Simulation summary

When an S atom (bonded to H and C, and to Hf of the surface) of intact adsorbed EtSH on HfO<sub>2</sub> (amorphous, 6.7 surface F per nm²) (θ = 0.84 nm⁻²) is calculated with PBEsol ΔSCF on r²SCAN+rVV10 geometries (remark: its lab check passed, but had no case like this; one small patch, and a learned potential made the glass; the surface is metastable, as it has a lower form), the S 2p3/2 BE (vs. E<sub>vac</sub> of the adsorbate-free surface, one-point calibration to experiment) is 169.59 eV.

We ran PBEsol ΔSCF on r²SCAN+rVV10 geometries on a surface S atom (bonded to 2 H and Zn; donating an H bond to Br, donating an H bond to S; level with the adsorbate-free surface's top heavy atom) beside reacted HBr (split into Br (on Zn) and H (on S)) on zb-ZnS(110) with one H<sub>2</sub>S per outermost Zn, 1/3 dissociated into SH + H (θ = 0.82 nm⁻²) (remark: its lab check passed, but had no case like this; the surface is metastable, as it has a lower form; other products may be lower) and found that its S 2p3/2 BE (vs. E<sub>vac</sub> of the adsorbate-free surface, one-point calibration to experiment) is 168.27 eV and its S 2p3/2 chemical shift referenced to the substrate's own S 2p3/2 line is 1.80 eV.

When an added S atom (bonded to 3 Ga at 2.23 to 2.25 Å; 0.6 Å into the GaN from the interface at the N face (000-1) of GaN) at an N dangling bond (backed by three Ga) with S in place of the N (charge 0; 0.6 Å into the GaN from the interface at the N face (000-1) of GaN) in a stack of Al<sub>2</sub>SiO<sub>5</sub> on (0001) GaN is calculated with r²SCAN ΔSCF on HSE06 geometries (remark: atoms' shifts narrowly missed their lab check; one small model of the interface), the S 2p3/2 BE referenced to the GaN VBM (calibrated to a single experimental peak) is 160.46 eV.